At the PBE level, CsCl-type LuPd [Pm-3m] shows a heat of formation of -0.91 eV atom⁻¹.
According to r²SCAN, GdScCBr [R3m] has a heat of formation of -1.12 eV atom⁻¹.
At the r²SCAN level, BaBe3O4 [R3] shows a heat of formation of -2.86 eV atom⁻¹.
At the r²SCAN level, LaRh6Ge4 [P-6m2] shows a heat of formation of -0.79 eV atom⁻¹.
According to r²SCAN, LiSr3NbO6 [R-3c] has a heat of formation of -3.01 eV atom⁻¹.
At the r²SCAN level, LaThB2C2 [P21/m] shows a heat of formation of -0.49 eV atom⁻¹.
At the r²SCAN level, LiZn2AlSe4 [I-4] shows a heat of formation of -1.05 eV atom⁻¹.
According to r²SCAN, CaNiPtSi2 [I4mm] (no spin) has a heat of formation of -0.72 eV atom⁻¹.
At the vdW-DF-cx level, IF5 [I4mm] shows a heat of formation of -1.64 eV atom⁻¹.
According to r2SCAN+rVV10, Zr2Nb2Pb2C3 [P-3m1] (no spin) has a heat of formation of -0.62 eV atom⁻¹.
At the PBE level, CsSrCu8 [Cmcm] shows a heat of formation of 0.07 eV atom⁻¹.
At the PBEsol level, Ti2CuCd [P4mm] shows a heat of formation of -0.09 eV atom⁻¹.
At the r²SCAN level, EuTl2Sb2 [P-3m1] shows a heat of formation of -0.40 eV atom⁻¹.
At the r²SCAN level, LaSm3Bi8O18 [P1] shows a heat of formation of -2.08 eV atom⁻¹.
At the r²SCAN level, KNO2 [P21/c] shows a heat of formation of -0.98 eV atom⁻¹. Experiment gives KNO2 (rhombic) a formation enthalpy of -88.39 kcal/mol (298 K).
At the r2SCAN+rVV10 level, Cs2KHF2 [I4/mmm] shows a heat of formation of -2.03 eV atom⁻¹.